crystal; case; theory; remark; result
bare Ru(0001) slab; "C atom (bonded to O and Ru, and to 3 Ru of the surface; one of 3 alike) of intact adsorbed tricarbonyl(2,3-dimethylbutadiene)ruthenium, adsorbate coverage of 0.99 per nm²"; RPBE ΔSCF on r2SCAN+rVV10 geometries; "not checked against measurements; at best metastable, as a reacted form is lower"; C 1s core-level shift (work function of the adsorbate-free surface added) with respect to C bound to O and Ru in gaseous Ru(dmbd)(CO)3 -2.47 eV
bare Mo(110) slab; "C atom (in C2H6In; bonded to 3 H and In) of the adsorbed product of the step InMe3 → InMe2* + Me*, adsorbate coverage of 0.89 per nm²"; RPBE ΔSCF on r2SCAN+rVV10 geometries; "not checked against measurements; the product may have lower forms; a charge-transfer final state, so the main line may lie higher"; work-function-corrected C 1s BE shift (adsorbate-free surface Φ added) relative to C coordinated to 3 H and one In in trimethylindium (TMI) vapor -1.14 eV
(101)-oriented α-cristobalite SiO2 with surface concentrations of 2.4 × 10¹⁴ OSi(CH3)3/cm² and 2.4 × 10¹⁴ OH/cm²; "C atom (in C3H6O2; bonded to 2 O and C, and to C of the surface) of reacted EtCOOH (turned into C4H9O2 (with CH3 from the slab, on Si)), adsorbate coverage of 0.61 per nm²"; HSE06 ΔSCF on r2SCAN+rVV10 geometries; "not checked against measurements; one of several forms of this termination; other products may be lower"; core-level C 1s binding-energy shift (relative to C bonded to 2 O and C in gaseous EtCOOH) -2.49 eV
bare monoclinic HfO2(-111); "C atom (in C2H6N; bonded to 3 H and N; C-N 1.47 Å) of the adsorbed product of the step SiMe3(NMe2) → SiMe3* + NMe2*, coverage 0.76 per nm²"; PBEsol ΔSCF on r2SCAN+rVV10 geometries; "not checked against measurements; the product may have lower forms"; C 1s BE shift referenced to C attached to 3 H and one N in TMSDMA vapor -1.12 eV
(0001)-oriented 4H-SiC with all top-layer Si atoms capped 1:1 by H; "C atom (in C3H9Si; bonded to 3 H and Si; one of 3 alike) of the adsorbed product of the step Si-H* + SiMe3(NMe2) → Si-SiMe3* + HNMe2, adsorbate coverage of 1.02 per nm²"; r2SCAN ΔSCF on r2SCAN+rVV10 geometries; "not checked against measurements; the product may have lower forms"; "C 1s BE shift referenced to C attached to 3 H and one Si in TMSDMA vapor -0.87 eV; initial-state contribution to the C 1s core-level shift relative to C bonded to 3 H and Si in gas-phase SiMe3(NMe2) 0.55 eV; final-state (relaxation) part of the C 1s binding-energy shift vs C bound to 3 H and one Si in gaseous (dimethylamino)trimethylsilane -1.42 eV"
bare α-Al2O3(0001); "C atom (bonded to H and 2 C; one of 3 alike) of intact adsorbed pyridine, coverage 0.73 per nm²"; r2SCAN ΔSCF on r2SCAN+rVV10 geometries; "not checked against measurements; less sure, as electrons probably drifted into a level that the hole pulls down"; "core-level C 1s binding-energy shift (relative to C bonded to H and 2 C in gaseous pyridine, 1.39 and 1.39 Å from its heavy neighbours) 0.65 eV; final-state (screening) part of the C 1s shift (relative to C bonded to H and 2 C in gaseous pyridine, 1.39 and 1.39 Å from its heavy neighbours) -0.86 eV"
(2×2) phase of fcc-site O on Ir(111) at 1/4 ML coverage; "C atom (bonded to 3 F and C; one of 2 alike) of intact adsorbed hexafluoroacetylacetone (enol), adsorbate coverage of 0.98 per nm²"; PBEsol ΔSCF on r2SCAN+rVV10 geometries; "not checked against measurements; a bond of the surface opens"; core-level C 1s binding-energy shift (relative to C bonded to 3 F and C in gaseous Hhfac, 1.34, 1.34, 1.34 and 1.52 Å from its heavy neighbours, after adding the adsorbate-free surface's work function) -1.82 eV
Cl-capped Si(111) with Cl bonded 1:1 to the top-layer Si atoms; "C atom (in CH3; bonded to 3 H, and to Si of the surface) of reacted InMe3 (split into C2H6ClIn (with Cl from the slab, with no bond to the surface) and CH3 (on Si)), adsorbate coverage of 0.87 per nm²"; r2SCAN ΔSCF on r2SCAN+rVV10 geometries; "not checked against measurements; other products may be lower"; "C 1s binding energy shift with respect to C bound to 3 H and one In in gaseous trimethylindium -0.52 eV; initial-state part of the C 1s shift (relative to C bonded to 3 H and In in gaseous InMe3) 1.08 eV; final-state (screening) part of the C 1s shift (relative to C bonded to 3 H and In in gaseous InMe3) -1.60 eV"